ScBe2 (space group P63/mmc) | rev-vdW-DF2 | net magnetization 0.00 μ_B/atom
Nb₃Se₂I₄ (space group Cc, #9) | r²SCAN+rVV10 | net magnetization 0.00 μ_B/atom